Calculated properties

When NaW6CCl18 (P1) is calculated with r2SCAN+U+rVV10, the depth of the other spin channel's band edge below the valence band maximum is 0.17 eV and the energy separation between the spin-up and spin-down conduction band minima is 0.00 eV.
We ran r2SCAN+rVV10 on PuBr3·6H2O (P2/c) and found that its depth of the other spin channel's band edge below the valence band maximum is 2.29 eV and its energy separation between the spin-up and spin-down conduction band minima is 1.64 eV.
When potassium lanthanum neptunium telluride (K3LaNp2Te6) (C2/m) is calculated with r2SCAN+rVV10, the depth of the other spin channel's band edge below the valence band maximum is 0.91 eV and the energy separation between the spin-up and spin-down conduction band minima is 0.30 eV.
We ran r2SCAN+U on LiCu2BP2O8(OH)2 (C2/c) and found that its depth of the other spin channel's band edge below the valence band maximum is 0.02 eV and its energy separation between the spin-up and spin-down conduction band minima is 3.13 eV.
When rubidium titanium vanadium bromide (RbTiVBr6) (C2/c) is calculated with r2SCAN+U+rVV10, the depth of the other spin channel's band edge below the valence band maximum is 1.66 eV and the energy separation between the spin-up and spin-down conduction band minima is 0.72 eV.
When barium copper fluoride (BaCu2F8) (P-1) is calculated with r2SCAN, the depth of the other spin channel's band edge below the valence band maximum is 0.08 eV and the energy separation between the spin-up and spin-down conduction band minima is 6.19 eV.
We ran r2SCAN on americium aluminum hydride (Am2AlH7) (C2/c) and found that its depth of the other spin channel's band edge below the valence band maximum is 3.02 eV and its energy separation between the spin-up and spin-down conduction band minima is 0.64 eV.
We ran r2SCAN+U+rVV10 on VTl2HCl6 (P21/c) and found that its depth of the other spin channel's band edge below the valence band maximum is 0.47 eV and its energy separation between the spin-up and spin-down conduction band minima is 1.21 eV.
We ran r2SCAN+U on Na3Co2SbO6 (C2/m) and found that its depth of the other spin channel's band edge below the valence band maximum is 0.11 eV and its energy separation between the spin-up and spin-down conduction band minima is 0.13 eV.
We ran r2SCAN+U on calcium nickel oxide (CaNi2O4) (C2/m) and found that its depth of the other spin channel's band edge below the valence band maximum is 0.88 eV and its energy separation between the spin-up and spin-down conduction band minima is 1.48 eV.
When VO12S3 (P-1) is calculated with r2SCAN+rVV10, the depth of the other spin channel's band edge below the valence band maximum is 0.29 eV and the energy separation between the spin-up and spin-down conduction band minima is 1.51 eV.
We ran r2SCAN+rVV10 on sodium cerium scandium selenide (Na2CeScSe4) (P2/m) and found that its depth of the other spin channel's band edge below the valence band maximum is 1.50 eV and its energy separation between the spin-up and spin-down conduction band minima is 0.06 eV.
We ran r2SCAN+U on chromium oxide (Cr3O8) (Pnnm) and found that its depth of the other spin channel's band edge below the valence band maximum is 0.59 eV and its energy separation between the spin-up and spin-down conduction band minima is 0.93 eV.
When Na2PbVCl6 (R3) is calculated with r2SCAN+U+rVV10, the depth of the other spin channel's band edge below the valence band maximum is 1.73 eV and the energy separation between the spin-up and spin-down conduction band minima is 0.36 eV.
When C13H18Cl2FeN4O (P1) is calculated with r2SCAN+rVV10, the depth of the other spin channel's band edge below the valence band maximum is 1.26 eV and the energy separation between the spin-up and spin-down conduction band minima is 0.35 eV.
We ran r2SCAN+U on Ni2Ti3VP6O24 (P1) and found that its depth of the other spin channel's band edge below the valence band maximum is 0.92 eV and its energy separation between the spin-up and spin-down conduction band minima is 0.02 eV.